According to r²SCAN on HSE06 geometries, Ti substituting for Hf paired with S substituting for O in monoclinic HfO<sub>2</sub> (charge -2, spin 1, on the O site with 3 Hf at a mean 2.08 Å, about C1 symmetry, nucleus: Hf with 6 O at 2.05 to 2.32 Å and 1 S at 2.36 Å, 4.42 Å from the atom with the most spin) (remark: hardly checked against measurements for such a metal; the isotropic part lacks core polarization) has an isotropic ¹⁷⁷Hf hyperfine coupling a of 5.17 MHz and an axial ¹⁷⁷Hf hyperfine coupling b (A∥ = a + 2b) of 0.26 MHz.